Formula	Symmetry	System	Functional	Remark	Energy of substitution [eV]
lithium niobate-type magnesium titanium trioxide	-	Ir(Mg) defect, 1 in 8	MACE-MPA-0 (machine-learned potential)	-	6.26
PbRu₂ZrO₆	R3, no. 146	Ga(Pb) defect, 1 in 4	MACE-MPA-0 (machine-learned potential)	-	-1.04
BaO₆Cl₂	Fdd2, no. 43	N(O) defect (site 2 of 3), 1 in 24	HSE	-	4.49
triclinic bismuth orthotantalate	-	Pt(Bi) defect (site 2 of 2), 1 in 4	GGA-PBEsol	-	3.95
Ta₆Co₇	R3̄m, no. 166	Ni(Co) defect (6-fold site), 1 in 28	GGA-PBEsol	-	-0.02
Cu₂AsO₄	I4₁/amd, no. 141	Si(As) defect, 1 in 4	GGA-PBEsol	-	-4.34
YbPdCu₄	F4̄3m, no. 216	Y(Yb) defect, 1 in 4	r²SCAN	doubtful	-0.36
Zr₃SSe₃Te₂	P3m1, no. 156	P(Te) defect (site 1 of 2), 1 in 8	r²SCAN+SOC	doubtful: it includes the strain energy of another functional's geometry	1.01
P₂WO₈	C2/m, no. 12	As(P) defect (site 2 of 2), 1 in 8	r²SCAN	doubtful: it includes the strain energy of another functional's geometry	4.13
InGaPSb	P3m1	Se substituting for Sb, 1 in 9	AM05	doubtful: it includes the strain energy of another functional's geometry	-0.35
elemental chromium	Pm3̄n, no. 223	vanadium substitutional (14-fold site), 1 in 32	r²SCAN+rVV10	-	-0.15
Ge₉Si₅	Imm2, no. 44	Al(Ge) defect (site 1 of 9), 1 in 18	HSE	doubtful: it includes the strain energy of another functional's geometry	0.73
bismuth oxyselenide	I4/mmm, no. 139	S(Se) defect, 1 in 5	r²SCAN	-	0.04
ordered BaAg₂Sb₀.₅As₁.₅	C222, no. 21	Sn(As) defect (5-fold site), 1 in 9	r²SCAN	doubtful: it includes the strain energy of another functional's geometry	0.88
cubic dimagnesium germanide	-	Mo(Mg) defect, 1 in 32	TPSS	doubtful: it includes the strain energy of another functional's geometry	2.87
Na2LiTlCl6	R3	Pb substituting for Na (site 1 of 2), 1 in 6	GGA-PBEsol	-	1.57